Calculated properties

Crystal; Method; Remark; Em^[1-10] (Mg interstitial/interstitialcy) [eV]; Em^[11-6] (Mg interstitial/interstitialcy) [eV]
Mg diffusion along the Σ19 (331)[1-10] symmetric tilt grain boundary in fcc Al; DFT (r2SCAN); "this method missed its lab check; may depend on the cell's width"; 0.97; 1.25